Simulation summary

| compound | space group | case | functional | remark | result |
|---|---|---|---|---|---|
| In6 Ir1 | #123 | -2% biaxial strain in the (001) plane | PET-OMAD-S (machine-learned potential) | - | lowest optical phonon frequency at Γ (imaginary shown as negative) 26.88 1/cm |
| Cd5S2Se2Te | R3m | - | HSE06 hybrid DFT | - | CBM effective mass 0.13 m0 |
| Sr2Ca4TeSe4S | C2 | - | HSE06 hybrid DFT | doubtful: it includes the strain energy of another functional's geometry | excess enthalpy over a mechanical mixture of C2 Sr₂Ca₄TeSe₅ and C2 Sr₂Ca₄TeS₅ 1.977 meV/atom |
| C1 Cr1 Ta1 | #156 | +0.75% biaxial strain in the (11-20) plane | r2SCAN meta-GGA | without LO-TO splitting | highest optical phonon frequency at Γ 657 1/cm |
| LiNbO3-type ZnGeO3 | R3c | +1% uniaxial strain along [11-20] | r2SCAN meta-GGA | - | volume 10 Å^3/atom |
| Al1 Si1 W6 | #200 | - | SevenNet-0 (machine-learned potential) | - | volume 15 Å^3/atom |
| Al1 As2 Ga2 In1 Sb2 | #38 | - | DFT (PBEsol) | - | longitudinal sound velocity vl (polycrystalline) 4.281 km s⁻¹; shear sound speed (polycrystalline) 2.385 km s⁻¹; Debye temperature from elastic constants 263.4 K |
| C8 Pb1 Si7 | #160 | - | PET-OMat-S+D3(BJ) (machine-learned potential) | - | volume 11 Å^3/atom |
| ordered Mg₀.₈Zn₀.₂O | #166 | at 6 GPa | DFT (PBEsol) | - | volume 9 Å^3/atom |
| Ba2 Cd4 Ge1 Si3 Sr2 | #107 | on the lattice of Ba2Sr2Mg4Si3Ge | r2SCAN meta-GGA | without LO-TO splitting | highest optical phonon frequency at Γ 234 1/cm |
| Al2 Hg1 Se1 Te3 | #1 | - | HSE06 hybrid DFT | - | enthalpy of formation -0.6 eV/atom |
| Ba1 O6 W2 | #12 | - | OFR2 | - | volume 15 Å^3/atom |